DFT results

near-interface Ge dangling bond (back-bonds to 2 Ge, 1 O) with its Ge replaced by Sb, GeO2 on Ge(001), depth in Ge = 0.8 Å, relative to interface 1 by HISS (remark: one site in one model; not checked against measurements) => passivation reaction energy (negative if exothermic) exchanging atoms with rhombohedral Sb and Ge (Fermi level at mid-gap of Ge) -0.53 eV